At the PET-OMAD-S (machine-learned potential) level, rhombohedral InAlSe₃ (R3c, #161) shows a formation enthalpy of -0.6 eV per atom. According to r²SCAN+D3(BJ), trigonal PbZnSSe (P3m1, #156) (remark: doubtful: it includes the strain energy of another functional's geometry) has a formation enthalpy of -0.6 eV per atom.